{"formula": "(2×1) phase of H-covered Si(001)", "case": "reaction Si(SiH3)4(g) + H* → Si(SiH3)3* + SiH4(g) (exchange with a surface group; the two bonds swap partners) at a surface Ge atom next to Ge, 2.36 nm² slab cell", "xc": "r2SCAN+rVV10", "ΔZPE of reaction (separated reactants → separated products) [eV]": -0.03}